First-principles data

* Sn4S7Se (R3m): DFT (LDA) lattice constant a 7.324 Å, lattice constant c 17.73 Å